Simulation summary

We ran r2SCAN+rVV10 on the CrRbI₃(100) surface [C2/m, no. 12] (slab thickness = 6.8 Å) and found that its magnetization M is 0.8 μ_B/atom.